Simulation summary

RPBE on rescaled r2SCAN geometries run on added argon atom in amorphous TiN, mean over cells, most stable site half filled in equilibrium with ideal Ar gas (remark: not checked against measurements; the glass itself settled at a site, which makes this unsure; a most stable site has a host atom moved to another place, and a lower one may have been missed; a site's energy may be too low, if the glass itself settled; a learned potential made the glass) finished: log10 of the gas pressure in bar at 25 °C = 58.0, log10 of the gas pressure in bar at 100 °C = 47.6, log10 of the gas pressure in bar at 400 °C = 29.3